ordered Hg<sub>0.25</sub>Cd<sub>0.75</sub> (P6<sub>3</sub>/mmc)
functional: r²SCAN+rVV10
magnetic moment per atom: 0.00 μB/atom

Au<sub>4</sub>Ag (I4/m)
functional: DFT (r2SCAN)
heat of formation: -0.04 eV/atom

Zr<sub>2</sub>N (P4<sub>2</sub>/mnm)
functional: RPBE
DFT (RPBE) adsorption energy for H*: -1.11 eV

V5Al2C3 (R-3m)
functional: DFT (r2SCAN)
computed VBM–CBM gap: 0.00 eV

InZn<sub>12</sub>Cs<sub>7</sub>Se<sub>16</sub> (10-1) surface (P1)
functional: r²SCAN+rVV10
E<sub>surf</sub>: 0.42 J m-2

Al<sub>4</sub>Co (Cmmm)
functional: DFT (r2SCAN)
rms Fermi velocity: 7.83 10⁵ m/s
ω<sub>p</sub>,a: 5.84 eV
b-axis plasma frequency: 3.62 eV
Drude plasma frequency for E ∥ c: 4.31 eV

CdIr<sub>5</sub>NiMgB<sub>2</sub> (P4<sub>2</sub>/mnm)
functional: DFT (r2SCAN)
crystallographic density D<sub>x</sub>: 15.14 g/cm³
energy relative to competing phases: 39 meV/atom
atomisation energy per atom: 5.80 eV/atom
density of states at the Fermi energy: 0.36 per eV per atom

MgLu<sub>2</sub>GeO<sub>6</sub> (P2<sub>1</sub>/c)
functional: HSE06, of the electrons alone, at long wavelengths
optical birefringence: 0.033
refractive index: 1.938

Co2TlAs2 (I4/mmm)
functional: DFT (PBEsol)
average volume per atom: 18.3 Å³/atom

Ga<sub>4</sub>Sc<sub>2</sub>O<sub>9</sub> (P-3c1)
functional: DFT (r2SCAN)
hydrogenic donor ionization energy E<sub>D</sub>: 25.82 meV
donor Bohr radius: 17.0 angstrom
static permittivity ε<sub>s</sub> in the screened Coulomb potential of a point charge: 16.2

Ru4Cu (P-3m1)
functional: DFT (r2SCAN)
G: 145 GPa
Young modulus: 371 GPa

SnAl<sub>12</sub>Ba<sub>5</sub>O<sub>24</sub> (P3)
functional: DFT (r2SCAN)
magnetic moment per atom: 0.00 μB/atom

Ti2B3 (Cmcm)
functional: DFT (r2SCAN)
average volume per atom: 9.3 Å³/atom

C49 HfSi2 (Cmcm), (010) surface
functional: DFT (r2SCAN)
E<sub>surf</sub>: 1.83 J m-2

Al<sub>3</sub>F<sub>11</sub> (P2<sub>1</sub>/c)
functional: PBE0
magnetic moment per atom: 0.00 μB/atom

Re<sub>5</sub>W<sub>3</sub>Zr<sub>4</sub> (R-3m)
functional: DFT (PBEsol)
G: 66 GPa
Young modulus: 182 GPa